First-principles data

Within HSE06 on r2SCAN+rVV10 geometries, antipolar Pbca-HfO₂ with 12.5% of the host cations replaced by scandium and 3.12% of the oxygen sites left vacant to compensate (clamped to the polar phase's (001) plane at +2% biaxial strain, in its own lowest orientation, one quasi-random Hf28Sc4O62 cell) (remark: not checked against measurements) is found to have a film energy relative to the polar orthorhombic phase (Pca2_1) film of -12.4 meV per formula unit. Within DD-r2SCAN, a N_O center in θ-aluminum oxide (on the O site with 3 Al neighbours at a mean 1.83 Å, net spin 0 μB at charge +3 and 1 μB at charge +2) (remark: it has rearranged away from the named sites; the same atoms are lower as another defect; a lower electronic state was found; such values missed their lab check) is found to have a vertical photoluminescence energy for electron capture at charge +3 of 1.63 eV and a vertical optical ionization energy, hole to the valence band, initial charge state +3 of 7.02 eV. SiH₂CH₃ on Ni/Si-terminated NiSi(111) + 1.3 iPr-amd/nm² precoverage (1.54 nm² cell, iPr-amd: N,N'-diisopropylacetamidinate) was studied in r2SCAN+rVV10//rev-vdW-DF2 (remark: the same calculation in rev-vdW-DF2 missed its lab check on clean surfaces; the clean surface's cell may differ in width), where its E_ads − E_ads(clean surface), positive if weaker equals 0.12 eV. Within RPBE ΔSCF on r2SCAN+rVV10 geometries, a surface Al atom (bonded to 6 Ru and 3 Al, and to Ni of the adsorbate; 0.1 Å below the adsorbate-free surface's top heavy atom; one of 2 alike) beside intact adsorbed NiCp2 on bare RuAl (110) substrate (coverage 1.00 per nm²) (remark: its lab check passed, but had no case like this; partly dissociated, with a bond stretched by over 18%; its calibration, in a metal, may not carry over) is found to have a binding energy of the Al 2p3/2 photoemission line (zero at the Fermi level, calibrated using one measured line) of 71.72 eV. Within PBEsol on HSE06 geometries, the Ge_Zr–v_O pair in monoclinic zirconium dioxide (P2₁/c) (charge -1, spin 1/2, on the O site with 3 Zr at a mean 2.09 Å, about C1 symmetry, nucleus: Zr with 6 O at 2.04 to 2.28 Å, 2.89 Å from the atom with the most spin) (remark: the isotropic part is numerically unsure by about 3 MHz; the isotropic part lacks core polarization) is found to have a ⁹¹Zr Fermi contact term A_iso of -17.7 MHz. Within rev-vdW-DF2, the reaction IrCp(CO)2* + O* → IrCp(CO)* + CO2* on Ir(111) precovered with 7.4 O per nm² (1.61 nm² cell) (remark: this method missed its lab check on clean surfaces' barriers; the barrier may be far too high, as the path may not begin at the reactant's lowest pose) is found to have an activation energy relative to the separately adsorbed reactants of 1.09 eV. The N_O–Ti_Mg pair in cubic MgO (magnesia) (Fm3̄m) (charge 0, spin 1/2, about C4v symmetry, nucleus: O with 5 Mg at 2.12 to 2.14 Å and 1 Ti at 2.20 Å, 2.2 Å from the atom with the most spin) was studied in PBEsol on HSE06 geometries, where its isotropic hyperfine parameter a for ¹⁷O equals 0.10 MHz, its A_dip(¹⁷O) (A∥ = A_iso + 2A_dip) equals -0.45 MHz, its quadrupolar coupling constant χ of oxygen-17 equals -0.13 MHz and its Voronoi spin population of the atom equals -0.001 electrons. A surface Co atom (bonded to 9 Co, and to Se of the adsorbate; 0.1 Å above the adsorbate-free surface's top heavy atom; one of 3 alike) beside reacted H2Se (split into Se (on Co) and 2 × H (on Co)) on clean Co(0001) surface (coverage 1.19 per nm²) was studied in RPBE ΔSCF on r2SCAN+rVV10 geometries (remark: its lab check passed, but had no case like this; other products may be lower; about the mean of a spin-split line), where its Co 2p3/2 core-level shift with respect to the substrate line equals -0.12 eV.